Calculated properties

Within HSE06 hybrid DFT, K₂CuCl₄ (space group No. 123) (cell parameters taken from K₂PdCl₄) is found to have a magnetization M of 0.1 μB per atom. Within r2SCAN meta-GGA, IrPdNi₂Si₄ (space group No. 6) is found to have a calculated VBM–CBM gap of 0.0 eV. Within DFT-LDA, DyY (space group P-6m2) is found to have a cell volume per atom of 29 Å³ per atom. Within PET-OMat-S (machine-learned potential), InN (space group No. 187) (under 3 GPa) is found to have a H − HWZ of 501.3 meV/atom.